{"compound": "Si–N bond cleavage in the silicon nitride cluster model Si(NH2)3-NH2 by HF with acetic acid in aqueous solution", "system": "3 further explicit waters, etchant at 1 mol/L, its parts already together, associative path", "method": "B3LYP-D4/C-PCM", "remark": "this method missed its lab check; ωB97M-V's Si-N barriers are far below those from measured etch rates", "increase in Gibbs energy at 25 °C across the pair of points setting the barrier in ωB97M-V [kJ mol⁻¹]": 50.8}